Formula, Case, Method, Remark, Distance from the attacked Ca to the leaving O [Å], Distance from the attacked Ca to the molecule's attacking H [Å], Distance from the molecule's attacking H to the transferred H [Å], Distance from the leaving O to the transferred H [Å]
amorphous CaMgSi2O6, "reaction Ca-O + H2 → Ca-H + H-O of one molecule with one Ca-O bond, at one 2.47 Å bond picked as typical, with the attacked Ca bonded to 5 O, and the leaving O to 1 Si, 2 Mg and 1 Ca at angles of 92°, 97° and 117° to the bond, with the molecule beside it, before it reacts", r2SCAN+rVV10, a learned potential made the glass, 2.47, 2.50, 0.75, 3.46